clean Ru(101̄0) surface, reaction HfCl4 → HfCl3* + Cl* at a full inhibitor layer of aniline (bound by aniline → C6H6N* + ½ H2; 3.3 per nm²), less one molecule per cell,, 0.92 nm² supercell | r2SCAN+rVV10 (remark: not checked against measurements; r2SCAN+rVV10's magnetism here may be an artefact) | ETS relative to the separated reactants: -1.27 eV | energy barrier with respect to the adsorbed state: 0.45 eV | shift of the transition-state energy by the inhibitor, inhibited less uninhibited surface, each at its best site: 2.81 eV | ΔEr for forming the adsorbed products from the non-interacting reactants: -2.15 eV
clean Mo(110) surface, reaction [C4H7O]* + MoF6 → F* + [C4H7O]MoF5* at a full inhibitor layer of butanal (bound by butanal → C4H7O* + ½ H2; 5.9 per nm²), less one molecule per cell,, 1.54 nm² supercell | rev-vdW-DF2//r2SCAN+rVV10 (remark: not checked against measurements) | ΔEr for forming the adsorbed products from the non-interacting reactants: -1.00 eV
bare TiN(100), reaction [C4H7O2]* + Ru(tmm)(CO)3 → [C4H7O2]Ru(tmm)(CO)2* + CO (Ru(tmm)(CO)3 = tricarbonyl(trimethylenemethane)ruthenium) at a full inhibitor layer of butanoic acid (bound by nPrCOOH → C4H7O2* + ½ H2; 5.6 per nm²), less one molecule per cell,, 1.78 nm² cell | r2SCAN+rVV10 (remark: not checked against measurements; from a constrained structure, not a true saddle) | ETS relative to the separated reactants: 4.07 eV
a-Si₃N₄ surface bearing 4.3 NH₂ groups and 4.3 NH groups per nm², reaction N-H* + Hf(NMe2)4 → N-Hf(NMe2)3* + HNMe2 (Hf(NMe2)4 = tetrakis(dimethylamido)hafnium) at a full inhibitor layer of pinacolborane (bound by HBpin + H* → BC6H12O2* + H2; 1.7 per nm²), less one molecule per cell,, 1.16 nm² supercell | HSE06-D3(BJ)//r2SCAN+rVV10 (remark: not checked against measurements; its edge-sharing tetrahedra may be unusually reactive; one patch of a glass that a learned potential made; the slab has a lower form) | ETS relative to the separated reactants: -1.07 eV | shift of the transition-state energy by the inhibitor, inhibited less uninhibited surface, each at its best site: -0.14 eV | ΔEr for forming the adsorbed products from the non-interacting reactants: -1.26 eV | reaction energy from the separated reactants to the separated products: -0.80 eV
OH-terminated amorphous SiO₂ (4.1 OH nm⁻²), dicobalt hexacarbonyl tert-butylacetylene adsorbed on a full inhibitor layer of (dimethylamino)trimethylsilane (bound by SiMe3(NMe2) + H* → SiC3H9* + C2H7N; 2.8 per nm²), supercell area 1.45 nm², p_gas = 10 Pa | transition-state theory on r2SCAN+rVV10 (remark: not checked against measurements; one patch of a glass that a learned potential made; the slab has a lower form; with estimated vibrations) | log10 θ_mol,eq (fractional, non-reactive) at 250 °C: -9.8
F-terminated amorphous Al₂O₃ (7.2 F nm⁻²), tetrakis(dimethylamido)hafnium adsorbed on a full inhibitor layer of aniline (bound by aniline → aniline*; 0.9 per nm²), 1.11 nm² supercell | ωB97M-V//r2SCAN+rVV10 (remark: not checked against measurements; one patch of a glass that a learned potential made; the slab has a lower form) | non-dissociative adsorption energy (negative if bound): -1.76 eV
clean Cu(100) surface, reaction Ru(EtCp)2 → C14H17Ru* + H* (by C-H scission; Ru(EtCp)2 = bis(ethylcyclopentadienyl)ruthenium) at a full inhibitor layer of aniline (bound by aniline → C6H6N* + ½ H2; 3.9 per nm²), supercell area 1.01 nm², p_gas = 10 Pa | transition-state theory on r2SCAN+rVV10 (remark: not checked against measurements; with estimated vibrations) | lg(k_rev/s⁻¹), T = 250 °C: 8.4 | log10 of the reactive sticking probability at 250 °C: -23.2
Si(100)-(2×1) surface with one NH₂ and one H per dimer and all NH₂ groups aligned on one side of the row, reaction Si-H* + Ru(EtCp)2 → Si-Ru(EtCp)* + EtCpH (Ru(EtCp)2 = bis(ethylcyclopentadienyl)ruthenium) at a full inhibitor layer of butanethiol (bound by BuSH + NH2* → C4H9S* + NH3; 3.4 per nm²), supercell area 1.18 nm², p_gas = 10 Pa | transition-state theory on r2SCAN+rVV10 (remark: not checked against measurements; with estimated vibrations) | activation energy of the reaction from the adsorbed state, from the local Arrhenius slope at 250 °C: 2.53 eV | log10 of the prefactor of the reaction from the adsorbed state in s⁻¹ at 250 °C: 11.1 | log10[k(250 °C)/s⁻¹] for the adsorbed precursor state reacting: -13.3 | lg(k_rev/s⁻¹), T = 250 °C: 11.2 | log10 of the reactive sticking probability at 250 °C: -26.0
clean W(110) surface, reaction [C6H5N]H* + Y(MeCp)3 → [C6H5N]Y(MeCp)2* + MeCpH (Y(MeCp)3 = tris(methylcyclopentadienyl)yttrium) at a full inhibitor layer of aniline (bound by aniline → C6H6N* + ½ H2; 2.7 per nm²), supercell area 1.48 nm², p_gas = 10 Pa | transition-state theory on optB88-vdW//r2SCAN+rVV10 (remark: not checked against measurements; with estimated vibrations) | log10[k(250 °C)/s⁻¹] for the adsorbed precursor state reacting: -4.2
chlorinated monoclinic HfO2(-111), with 2.3 terminal Cl and 6.9 bridging Cl per nm², reaction Cl* + Hf(NEtMe)4 → NEtMe* + HfCl(NEtMe)3 (Hf(NEtMe)4 = tetrakis(ethylmethylamido)hafnium), 1.31 nm² cell | optB88-vdW//r2SCAN+rVV10 (remark: not checked against measurements; includes the strain of a crowded layer) | ΔEr for forming the adsorbed products from the non-interacting reactants: -1.04 eV | reaction energy from the separated reactants to the separated products: -0.01 eV | product desorption energy: 1.03 eV
a-MoO₃ surface (4.1 OH nm⁻²) representing the native oxide of molybdenum, reaction O-H* + MoCl5 → O-MoCl4* + HCl at a full inhibitor layer of bis(dimethylamino)dimethylsilane (bound by SiMe2(NMe2)2 + H* → SiC4H12N* + C2H7N; 2.0 per nm²), 1.46 nm² supercell | optB88-vdW//r2SCAN+rVV10 (remark: not checked against measurements; from a constrained structure, not a true saddle; its electronic state is in doubt; one patch of a glass that a learned potential made) | ETS relative to the separated reactants: -0.40 eV | shift of the transition-state energy by the inhibitor, inhibited less uninhibited surface, each at its best site: 0.03 eV
bare C54-TiSi2(001), reaction HfCp(OMe)3 → Hf(OMe)3* + C5H5* (HfCp(OMe)3 = (cyclopentadienyl)trimethoxohafnium), 1.57 nm² cell, gas at 10 Pa | transition-state theory on r2SCAN+rVV10 (remark: this method missed its lab check on sticking probabilities; a higher saddle may lie on the way; other bonds change too; the product can fall back, so it assumes a further step that takes 1 s; the saddle may be that of another motion; the slab has a lower form; with estimated vibrations) | log10 of the net rate per site in s⁻¹ at 150 °C, ignoring competing reactions: -3.3 | log10 of the net rate per site in s⁻¹ at 250 °C, ignoring competing reactions: -2.5 | log10 of the net rate per site in s⁻¹ at 350 °C, ignoring competing reactions: -2.0 | log10 of the net rate per site in s⁻¹ at 450 °C, ignoring competing reactions: -1.6